{"compound": "TlAlTiO4", "space_group": "Imm2", "method": "DFT (r2SCAN)", "a-axis hole mass m_h,a [mₑ]": 4.1, "hole effective mass along the b axis [mₑ]": 8.1, "hole eff. mass (c direction) [mₑ]": 46}
{"compound": "TiZn2In", "space_group": "P4/mmm", "method": "DFT (r2SCAN)", "plasma energy ħω_p [eV]": 4.45, "Fermi-surface rms average of v_F [×10⁵ m/s]": 5.41, "ρ·λ [×10⁻¹⁶ Ω m²]": 15.3, "ħω_p,min [eV]": 4.40, "maximum plasma energy ħω_p [eV]": 4.57, "ρλ product along the best axis [×10⁻¹⁶ Ω m²]": 13.8}